Simulation summary

a-InGaZnO4 obtained at a quenching rate of 270 K ps⁻¹, Ga atom (bonded to 4 O; 3.48 Å from the defect) at interstitial H (charge -1; as a hydroxyl; nearest metals Ga at 2.2 Å, In at 2.6 Å, In at 2.6 Å, Zn at 2.9 Å and In at 3.4 Å)
functional: LAK on r²SCAN geometries
remark: such values missed their lab check; a learned potential made the glass; it may ionize in a larger cell; metals trap two of the electrons, and in HSE06 such forms are almost never as stable as charge +1
NQCC C_Q for Ga-71: -9.2 MHz